Computed values

monoclinic Ba<sub>2</sub>Ca(BO<sub>3</sub>)<sub>2</sub> (C2/m, monoclinic); r2SCAN; bulk modulus divided by modulus of rigidity 2.28; longitudinal sound velocity 5.39 km/s; transverse sound velocity 2.83 km/s; average speed of sound 3.17 km/s; Debye temperature (Θ<sub>D</sub>) 393 K; minimum lattice thermal conductivity 1.1 W/mK
YbIn2 (P63/mmc); r2SCAN; worst-axis resistivity scaling figure of merit ρ<sub>0</sub> × λ 68.0 ×10⁻¹⁶ Ω m²